Calculated properties

## Ag<sub>3</sub>TaS<sub>3</sub>Se [R3m, No. 160]
GGA-PBEsol results
c<sub>13</sub>: 21.84 GPa
c<sub>33</sub>: 37.55 GPa
c<sub>44</sub>: 19.12 GPa
Hill-averaged Poisson ratio: 0.293
longitudinal sound velocity v<sub>l</sub> (polycrystalline): 2.968 km/s
transverse wave speed c<sub>T</sub> in a polycrystalline solid: 1.607 km/s

## PbHgSSe [P3m1, No. 156]
GGA-PBEsol results
c<sub>13</sub>: 37.19 GPa
c<sub>33</sub>: 75.21 GPa
c<sub>44</sub>: 12.25 GPa
Hill-averaged Poisson ratio: 0.361
longitudinal sound velocity v<sub>l</sub> (polycrystalline): 2.976 km/s
transverse wave speed c<sub>T</sub> in a polycrystalline solid: 1.387 km/s

## HgSnSe [P3m1, No. 156]
HSE results
c<sub>13</sub>: 12.65 GPa
c<sub>33</sub>: 12.95 GPa
c<sub>44</sub>: 4.85 GPa
Hill-averaged Poisson ratio: 0.355
longitudinal sound velocity v<sub>l</sub> (polycrystalline): 1.847 km/s
transverse wave speed c<sub>T</sub> in a polycrystalline solid: 0.876 km/s

## Ga<sub>2</sub>Al<sub>4</sub>P<sub>5</sub>As [P3m1, No. 156]
GGA-PBEsol results
c<sub>13</sub>: 43.28 GPa
c<sub>33</sub>: 163.9 GPa
c<sub>44</sub>: 40.93 GPa
Hill-averaged Poisson ratio: 0.265
estimated Vickers hardness (empirical correlation): 7.031 GPa
longitudinal sound velocity v<sub>l</sub> (polycrystalline): 6.760 km/s

## AgPdCuSn [I-4m2, No. 119]
GGA-PBEsol results
c<sub>13</sub>: 125.0 GPa
c<sub>33</sub>: 163.5 GPa
c<sub>44</sub>: 45.98 GPa
direction-averaged Drude plasma frequency: 7.157 eV
ω<sub>p</sub> (basal plane): 6.964 eV
c-axis Drude plasma frequency: 7.526 eV

## Mn<sub>2</sub>VAl<sub>3</sub> [P4/mmm, No. 123]
r²SCAN results
c<sub>13</sub>: 91.98 GPa
c<sub>33</sub>: 180.5 GPa
c<sub>44</sub>: 130.3 GPa
largest on-site spin moment: 2.881 μB
Hill-averaged Poisson ratio: 0.219
longitudinal sound velocity v<sub>l</sub> (polycrystalline): 7.217 km/s

## Ge<sub>9</sub>Si [R3m, No. 160]
LDA results
c<sub>13</sub>: 29.88 GPa
c<sub>33</sub>: 167.2 GPa
c<sub>44</sub>: 51.36 GPa
Hill-averaged Poisson ratio: 0.200
estimated Vickers hardness (empirical correlation): 8.568 GPa
longitudinal sound velocity v<sub>l</sub> (polycrystalline): 5.368 km/s

## Ba<sub>2</sub>PdCu [R3m, No. 160]
GGA-PBEsol results
c<sub>13</sub>: 6.96 GPa
c<sub>33</sub>: 22.65 GPa
c<sub>44</sub>: 3.15 GPa
direction-averaged Drude plasma frequency: 3.351 eV
ω<sub>p</sub> (basal plane): 3.463 eV
c-axis Drude plasma frequency: 3.116 eV

## BaYTe2F [P4/mmm]
GGA-PBEsol results
c<sub>13</sub>: 12.33 GPa
c<sub>33</sub>: 137.5 GPa
c<sub>44</sub>: 15.04 GPa
Hill-averaged Poisson ratio: 0.273
longitudinal sound velocity v<sub>l</sub> (polycrystalline): 3.991 km/s
transverse wave speed c<sub>T</sub> in a polycrystalline solid: 2.230 km/s

## Pb<sub>2</sub>Cd<sub>2</sub>S<sub>3</sub>Se [R-3m, No. 166]
GGA-PBEsol results
c<sub>13</sub>: 53.29 GPa
c<sub>33</sub>: 101.8 GPa
c<sub>44</sub>: 36.62 GPa
Hill-averaged Poisson ratio: 0.317
longitudinal sound velocity v<sub>l</sub> (polycrystalline): 3.823 km/s
transverse wave speed c<sub>T</sub> in a polycrystalline solid: 1.979 km/s

## In<sub>4</sub>AlP<sub>5</sub> [I-4, No. 82]
GGA-PBEsol results
c<sub>13</sub>: 55.56 GPa
c<sub>33</sub>: 101.1 GPa
c<sub>44</sub>: 46.06 GPa
Hill-averaged Poisson ratio: 0.289
estimated Vickers hardness (empirical correlation): 5.237 GPa
longitudinal sound velocity v<sub>l</sub> (polycrystalline): 5.163 km/s

## ScPt<sub>2</sub>In [I-4m2, No. 119]
GGA-PBEsol results
c<sub>13</sub>: 123.4 GPa
c<sub>33</sub>: 219.9 GPa
c<sub>44</sub>: 54.48 GPa
direction-averaged Drude plasma frequency: 4.678 eV
ω<sub>p</sub> (basal plane): 5.086 eV
c-axis Drude plasma frequency: 3.730 eV

## Mg<sub>2</sub>LaZnP<sub>3</sub> [P6<sub>3</sub>/mmc, No. 194]
BEEF-vdW results
c<sub>13</sub>: 30.40 GPa
c<sub>33</sub>: 114.5 GPa
c<sub>44</sub>: 24.67 GPa
Hill-averaged Poisson ratio: 0.263
longitudinal sound velocity v<sub>l</sub> (polycrystalline): 5.567 km/s
transverse wave speed c<sub>T</sub> in a polycrystalline solid: 3.156 km/s

## ZrRu<sub>2</sub>Zn [P4/mmm, No. 123]
HSE12s results
c<sub>13</sub>: 139.8 GPa
c<sub>33</sub>: 323.2 GPa
c<sub>44</sub>: 94.53 GPa
Hill-averaged Poisson ratio: 0.306
longitudinal sound velocity v<sub>l</sub> (polycrystalline): 5.645 km/s
transverse wave speed c<sub>T</sub> in a polycrystalline solid: 2.986 km/s

## D022 TaPt<sub>3</sub>
GGA-PBEsol results
c<sub>13</sub>: 233.4 GPa
c<sub>33</sub>: 418.6 GPa
c<sub>44</sub>: 157.0 GPa
Hill-averaged Poisson ratio: 0.314
longitudinal sound velocity v<sub>l</sub> (polycrystalline): 4.727 km/s
transverse wave speed c<sub>T</sub> in a polycrystalline solid: 2.463 km/s

## CoPtCu [P4/nmm, No. 129]
GGA-PBEsol results
c<sub>13</sub>: 188.0 GPa
c<sub>33</sub>: 259.1 GPa
c<sub>44</sub>: 129.6 GPa
largest on-site spin moment: 1.801 μB
Hill-averaged Poisson ratio: 0.316
longitudinal sound velocity v<sub>l</sub> (polycrystalline): 4.958 km/s

## CsLuO2 [P63/mmc]
GGA-PBEsol results
c<sub>13</sub>: 36.08 GPa
c<sub>33</sub>: 172.1 GPa
c<sub>44</sub>: 25.76 GPa
Hill-averaged Poisson ratio: 0.277
longitudinal sound velocity v<sub>l</sub> (polycrystalline): 4.371 km/s
transverse wave speed c<sub>T</sub> in a polycrystalline solid: 2.427 km/s

## AuAlS<sub>2</sub> [R-3m, No. 166]
SG4 results
c<sub>13</sub>: 56.40 GPa
c<sub>33</sub>: 356.9 GPa
c<sub>44</sub>: 11.16 GPa
Hill-averaged Poisson ratio: 0.348
longitudinal sound velocity v<sub>l</sub> (polycrystalline): 4.471 km/s
transverse wave speed c<sub>T</sub> in a polycrystalline solid: 2.158 km/s

## BaHfBi2 [R-3m]
GGA-PBEsol results
c<sub>13</sub>: 40.28 GPa
c<sub>33</sub>: 79.87 GPa
c<sub>44</sub>: 40.49 GPa
Hill-averaged Poisson ratio: 0.289
longitudinal sound velocity v<sub>l</sub> (polycrystalline): 2.964 km/s
transverse wave speed c<sub>T</sub> in a polycrystalline solid: 1.614 km/s

## EuZn<sub>3</sub>In [I4mm, No. 107]
GGA-PBEsol results
c<sub>13</sub>: 54.82 GPa
c<sub>33</sub>: 77.73 GPa
c<sub>44</sub>: 20.47 GPa
largest on-site spin moment: 6.787 μB
Hill-averaged Poisson ratio: 0.358
longitudinal sound velocity v<sub>l</sub> (polycrystalline): 3.388 km/s

## W<sub>3</sub>S<sub>5</sub>Se [P3m1, No. 156]
GFN1-xTB (tight binding) results
remark: doubtful: it relaxed to a cell whose proportions differ from the given one's by over 8%
c<sub>13</sub>: 15.07 GPa
c<sub>33</sub>: 76.68 GPa
c<sub>44</sub>: 15.81 GPa
Hill-averaged Poisson ratio: 0.233

## MgHgZn<sub>2</sub>S<sub>4</sub> [R3m, No. 160]
GGA-PBEsol results
c<sub>13</sub>: 44.83 GPa
c<sub>33</sub>: 120.1 GPa
c<sub>44</sub>: 18.52 GPa
Hill-averaged Poisson ratio: 0.347
longitudinal sound velocity v<sub>l</sub> (polycrystalline): 4.543 km/s
transverse wave speed c<sub>T</sub> in a polycrystalline solid: 2.200 km/s

## TaVCrRu [P4mm, No. 99]
HSE results
c<sub>13</sub>: 145.3 GPa
c<sub>33</sub>: 523.8 GPa
c<sub>44</sub>: 95.76 GPa
Hill-averaged Poisson ratio: 0.293
longitudinal sound velocity v<sub>l</sub> (polycrystalline): 6.144 km/s
transverse wave speed c<sub>T</sub> in a polycrystalline solid: 3.325 km/s

## Mg<sub>4</sub>ZnSe<sub>5</sub> [I-4m2, No. 119]
GGA-PBEsol results
c<sub>13</sub>: 44.27 GPa
c<sub>33</sub>: 66.04 GPa
c<sub>44</sub>: 23.53 GPa
Hill-averaged Poisson ratio: 0.350
longitudinal sound velocity v<sub>l</sub> (polycrystalline): 4.492 km/s
transverse wave speed c<sub>T</sub> in a polycrystalline solid: 2.155 km/s

## Ta<sub>2</sub>AuMg [P4/mmm, No. 123]
HSEsol results
c<sub>13</sub>: 111.3 GPa
c<sub>33</sub>: 179.6 GPa
c<sub>44</sub>: 117.8 GPa
Hill-averaged Poisson ratio: 0.320
longitudinal sound velocity v<sub>l</sub> (polycrystalline): 4.045 km/s
transverse wave speed c<sub>T</sub> in a polycrystalline solid: 2.080 km/s

## In2Al3P5 [I-4m2]
r²SCAN results
c<sub>13</sub>: 62.02 GPa
c<sub>33</sub>: 118.9 GPa
c<sub>44</sub>: 56.71 GPa
Hill-averaged Poisson ratio: 0.273
estimated Vickers hardness (empirical correlation): 6.631 GPa
longitudinal sound velocity v<sub>l</sub> (polycrystalline): 6.381 km/s

## RbZnP [P-6m2, No. 187]
GGA-PBEsol results
c<sub>13</sub>: 8.93 GPa
c<sub>33</sub>: 57.43 GPa
c<sub>44</sub>: 15.81 GPa
Hill-averaged Poisson ratio: 0.223
longitudinal sound velocity v<sub>l</sub> (polycrystalline): 4.362 km/s
transverse wave speed c<sub>T</sub> in a polycrystalline solid: 2.605 km/s

## Sc<sub>2</sub>O<sub>2</sub>S [P-3m1, No. 164]
GGA-PBEsol results
c<sub>13</sub>: 97.38 GPa
c<sub>33</sub>: 245.1 GPa
c<sub>44</sub>: 94.92 GPa
Hill-averaged Poisson ratio: 0.277
longitudinal sound velocity v<sub>l</sub> (polycrystalline): 8.097 km/s
transverse wave speed c<sub>T</sub> in a polycrystalline solid: 4.497 km/s

## In<sub>5</sub>P<sub>4</sub>Sb [I-4, No. 82]
GGA-PBEsol results
c<sub>13</sub>: 47.89 GPa
c<sub>33</sub>: 86.81 GPa
c<sub>44</sub>: 39.03 GPa
Hill-averaged Poisson ratio: 0.291
estimated Vickers hardness (empirical correlation): 4.443 GPa
longitudinal sound velocity v<sub>l</sub> (polycrystalline): 4.451 km/s

## AlP [I4mm, No. 107]
GGA-PBEsol results
c<sub>13</sub>: 51.46 GPa
c<sub>33</sub>: 91.40 GPa
c<sub>44</sub>: 44.51 GPa
Hill-averaged Poisson ratio: 0.299
longitudinal sound velocity v<sub>l</sub> (polycrystalline): 7.132 km/s
transverse wave speed c<sub>T</sub> in a polycrystalline solid: 3.817 km/s

## Ba<sub>2</sub>LuO<sub>3</sub>F [P4/nmm, No. 129]
HSE results
c<sub>13</sub>: 57.45 GPa
c<sub>33</sub>: 141.7 GPa
c<sub>44</sub>: 32.54 GPa
Hill-averaged Poisson ratio: 0.297
longitudinal sound velocity v<sub>l</sub> (polycrystalline): 4.547 km/s
transverse wave speed c<sub>T</sub> in a polycrystalline solid: 2.442 km/s

## ScInAl<sub>2</sub>N<sub>4</sub> [R-3m, No. 166]
GGA-PBEsol results
c<sub>13</sub>: 93.50 GPa
c<sub>33</sub>: 491.4 GPa
c<sub>44</sub>: 133.0 GPa
Hill-averaged Poisson ratio: 0.229
longitudinal sound velocity v<sub>l</sub> (polycrystalline): 8.701 km/s
transverse wave speed c<sub>T</sub> in a polycrystalline solid: 5.159 km/s